First-principles data

## cubic ordered ZnTe<sub>0.75</sub>S<sub>0.25</sub> (P-43m, No. 215)
DFT-HSE06 results
computed band gap: 2.06 eV

## zinc blende InAs (110) (F-43m, No. 216), 13.1 Å film
DFT (LDA) results
computed band gap: 0.40 eV
measured: bulk InAs (F-43m): band gap = 0.35 eV (bulk)